Calculated properties

Formula, Symmetry, System, Theory, Remark, Result
CdI2-type PdTe2, -, -1% [11-20] uniaxial strain, SevenNet-l3i5 (machine-learned potential), -, elastic strain energy 0.337 meV/atom; uniaxial stress (tension positive) -0.422 GPa
BeZn3S4, R3m, +2.4% uniaxial strain along [1-100], r2SCAN, -, elastic strain energy 3.346 meV/atom; uniaxial stress (tension positive) 2.445 GPa
rock-salt BaO, Fm-3m, -0.5% biaxial strain in the (110) plane, rigid-ion Morse (force field), -, elastic strain energy 0.333 meV/atom; avg. in-plane stress (+ = tension) -0.516 GPa
Ge3Si2C, "I-4m2, no. 119", "biaxial ε∥ = +0.5%, (001) plane", PET-MAD-S 1.6 (machine-learned potential), -, elastic strain energy 0.474 meV/atom; avg. in-plane stress (+ = tension) 0.839 GPa
AlGaN2, "R3m, no. 160", "biaxial ε∥ = +2.4%, (0001) plane", PBEsol, -, elastic strain energy 16.70 meV/atom; avg. in-plane stress (+ = tension) 10.20 GPa
ZnNa2KH5, "Immm, no. 71", "under biaxial strain of -1.5% in the (001) plane, other dimensions fixed", WC, -, elastic strain energy 1.450 meV/atom; avg. in-plane stress (+ = tension) -1.242 GPa
Zn4Au4Y2CaSr, "C2/m, no. 12", "biaxial ε∥ = -2.4%, (001) plane", r2SCAN, -, elastic strain energy 8.248 meV/atom; avg. in-plane stress (+ = tension) -2.449 GPa
alpha-Sn, Fd-3m, "+1% biaxial strain in the (110) plane, other dimensions held", HSE06, -, elastic strain energy 2.302 meV/atom; avg. in-plane stress (+ = tension) 1.025 GPa
GdGa3O6, R3, +2.4% uniaxial strain along [0001], PET-OMat-S (machine-learned potential), -, elastic strain energy 3.423 meV/atom; uniaxial stress (tension positive) 4.020 GPa
YSeO3F, "P2_1/m, no. 11", +0.75% [100] uniaxial strain, PBEsol, -, elastic strain energy 0.424 meV/atom; uniaxial stress (tension positive) 1.101 GPa
CsHF, "C2/m, no. 12", +1.5% [100] uniaxial strain, r2SCAN, doubtful, elastic strain energy 0.626 meV/atom; uniaxial stress (tension positive) 0.548 GPa
SiGe, "P-4m2, no. 115", "uniaxial ε_[100] = +3%, ε⊥ = 0", LDA, -, elastic strain energy 9.519 meV/atom; uniaxial stress (tension positive) 4.742 GPa
Cd2MgS3, "P-3m1, no. 164", "under biaxial strain of +4.5% in the (0001) plane, other dimensions fixed", r2SCAN, -, elastic strain energy 42.18 meV/atom; avg. in-plane stress (+ = tension) 7.009 GPa
BP, "P-6m2, no. 187", -1% [1-100] uniaxial strain, r2SCAN+rVV10, -, elastic strain energy 2.010 meV/atom; uniaxial stress (tension positive) -3.908 GPa
Al2Ga2InAs5, "I-4m2, no. 119", +3% [110] uniaxial strain, SevenNet-0 (machine-learned potential), -, elastic strain energy 3.558 meV/atom; uniaxial stress (tension positive) 1.570 GPa
Mg3ZnO4, P3m1, -0.75% biaxial strain in the (0001) plane, LDA, -, elastic strain energy 0.985 meV/atom; avg. in-plane stress (+ = tension) -1.828 GPa
AlGa3Sb4, "Amm2, no. 38", +2.4% [001] uniaxial strain, LDA, -, elastic strain energy 3.228 meV/atom; uniaxial stress (tension positive) 1.575 GPa
V2Ag2MgBaO8, "P-3, no. 147", +1.5% [1-100] uniaxial strain, PET-OMAD-S (machine-learned potential), -, elastic strain energy 0.833 meV/atom; uniaxial stress (tension positive) 1.335 GPa
Ga2In3As5, "R3m, no. 160", "biaxial ε∥ = +1.5%, (0001) plane", PBEsol, -, elastic strain energy 4.349 meV/atom; avg. in-plane stress (+ = tension) 1.744 GPa
Zn2GeTe4, "I-42m, no. 121", "uniaxial ε_[100] = +1.5%, ε⊥ = 0", PBEsol, -, elastic strain energy 0.962 meV/atom; uniaxial stress (tension positive) 0.684 GPa
CdNiC2O6, R-3, "+2% biaxial strain in the (0001) plane, other dimensions held", SevenNet-0 (machine-learned potential), -, elastic strain energy 7.533 meV/atom; avg. in-plane stress (+ = tension) 5.486 GPa
hexagonal TaB2, -, "biaxial ε∥ = +2.4%, (10-10) plane", PET-MAD-S 1.6 (machine-learned potential), -, elastic strain energy 16.65 meV/atom; avg. in-plane stress (+ = tension) 11.89 GPa
In2Sb2S3Se3, R3m, -1% biaxial strain in the (0001) plane, r2SCAN+D3(BJ), -, elastic strain energy 1.829 meV/atom; avg. in-plane stress (+ = tension) -1.192 GPa
InScN2, "P3m1, no. 156", -1.5% [1-100] uniaxial strain, AM05, -, elastic strain energy 1.469 meV/atom; uniaxial stress (tension positive) -2.037 GPa
monoclinic Ga2O3, -, "biaxial ε∥ = -1.2%, (100) plane", GFN1-xTB (tight binding), -, elastic strain energy 1.597 meV/atom; avg. in-plane stress (+ = tension) -1.893 GPa
Al3InSe4, Pm-3m, +0.8% uniaxial strain along [110], PBEsol, -, elastic strain energy 0.196 meV/atom; uniaxial stress (tension positive) 0.335 GPa
NaAg4Br5, I4/mmm, +0.8% biaxial strain in the (001) plane, r2SCAN, -, elastic strain energy 0.578 meV/atom; avg. in-plane stress (+ = tension) 0.461 GPa
B1 CdS, -, "biaxial ε∥ = +2%, (001) plane", r2SCAN, -, elastic strain energy 6.290 meV/atom; avg. in-plane stress (+ = tension) 2.588 GPa
α-Bi2O3, P21/c, -0.8% biaxial strain in the (001) plane, r2SCAN, -, elastic strain energy 0.791 meV/atom; avg. in-plane stress (+ = tension) -0.961 GPa
Zn2BeCdS4, "P3m1, no. 156", under +2.25% shear between [1-100] and [0001], PBEsol, -, elastic strain energy 0.769 meV/atom; shear stress component 0.571 GPa
scheelite-type VScO4, -, "under biaxial strain of +1.5% in the (001) plane, other dimensions fixed", vdW-DF2, -, elastic strain energy 5.839 meV/atom; avg. in-plane stress (+ = tension) 5.322 GPa
Ga9NAs8, "P31m, no. 157", "under biaxial strain of +2.4% in the (10-10) plane, other dimensions fixed", PBEsol, -, elastic strain energy 13.01 meV/atom; avg. in-plane stress (+ = tension) 3.921 GPa